Simulation summary

At the r2SCAN meta-GGA level, Ti2Tl2C in P63/mmc shows a shear modulus of 59.3 GPa and an elastic modulus of 149 GPa. According to DFT (PBE), Y2Ni17 in R-3m has a shear modulus of 77 GPa and an elastic modulus of 200 GPa.